DFT results

Q: What does B3LYP-D4/C-PCM with no outer waters give for [AuI$_{2}$]- in aqueous media (linear, singlet)?
A: The Au–I bond length is 2.627 angstrom.